crystal & symmetry & system & functional & ε$_s$ (AMSET input) & effective energy of the polar optical phonons [meV] \\
\hline
sulvanite-type TaCu$_3$Se$_4$ & - & - & phonons at Γ and the response to a field (r2SCAN+rVV10) & 7.0 & 32 \\
Al$_2$CaSb$_2$O$_7$ & R-3 & temperature: 900, bands: hse06, carriers: electrons, doping: 19 & phonons at Γ and the response to a field (r2SCAN) & 8.2 & 53 \\
AlScCO & P6$_3$mc & - & phonons at Γ and the response to a field (r2SCAN) & 19.1 & 81 \\
In$_4$Sb$_2$Se$_9$ & P-3c1 & - & phonons at Γ and the response to a field (r2SCAN) & 43.5 & 20 \\
AlCu$_2$BSe$_4$ & I-4 & - & phonons at Γ and the response to a field (r2SCAN) & 9.5 & 41 \\
PbBe$_2$GeAs$_4$ & I-4 & - & phonons at Γ and the response to a field (r2SCAN) & 16.6 & 22 \\
Mg$_2$GeSe$_4$ & Pnma & - & phonons at Γ and the response to a field (r2SCAN) & 10.5 & 34 \\
In2TeSe4 & I4/m & - & phonons at Γ and the response to a field (r2SCAN+rVV10) & 18.4 & 23 \\
NaPH$_2$ & C2/c & - & phonons at Γ and the response to a field (r2SCAN+rVV10) & 7.8 & 25 \\
Mg3ZnTe4 & P-43m & - & phonons at Γ and the response to a field (r2SCAN+rVV10) & 8.0 & 32 \\
ZnBeTe2 & P-4m2 & - & phonons at Γ and the response to a field (r2SCAN+rVV10) & 9.3 & 32 \\
LiInS2 & Pna21 & - & phonons at Γ and the response to a field (r2SCAN+rVV10) & 7.5 & 41 \\
chalcopyrite CuGaTe2 & I-42d & temperature: 600, bands: hse06, carriers: holes, doping: 19 & phonons at Γ and the response to a field (r2SCAN) & 13.5 & 25 \\
sulvanite-type TaCu$_3$Te$_4$ & - & - & phonons at Γ and the response to a field (r2SCAN+rVV10) & 9.2 & 17 \\
Be$_2$GeSiAs$_4$ & I-4 & - & phonons at Γ and the response to a field (r2SCAN) & 11.4 & 41 \\
CuNiSbS3 & P212121 & temperature: 600, carriers: electrons, doping: 19 & phonons at Γ and the response to a field (r2SCAN+rVV10) & 28.2 & 16 \\